Computed values

1. InGaZnO4 in the amorphous phase, O atom (bonded to 1 In, 1 Ga and 1 Zn; to 1 In, 1 Ga and 2 Zn without the defect; 2.60 Å from the defect) at an O vacancy holding one H (charge +1; as H on metal; the missing O was bonded to 1 In, 1 Ga and 1 Zn; nearest metals Zn at 1.9 Å, Ga at 2.0 Å, In at 2.2 Å, Ga at 2.6 Å and Ga at 2.9 Å): DFT (r2SCAN) (remark: such values missed their lab check; a learned potential made the glass) quadrupole coupling C_Q of ¹⁷O 4.05 MHz, field-gradient asymmetry η 0.46